Cu5MnP (P4/mmm) by MGGAC => net magnetic moment μ 0.7 μB per atom